Computed values

1. Ag2CuSbO4 (space group P1): the study of doping limits (r2SCAN, against HSE06's band edges) n-type pinning energy below the CBM 0.06 eV
2. monazite-type TbPO₄: the study of doping limits (r2SCAN, against HSE06's band edges) n-type pinning energy below the CBM 1.99 eV, p-type Fermi-level pinning energy above the valence-band maximum 1.31 eV, lower of the n-type and p-type doping limits 1.31 eV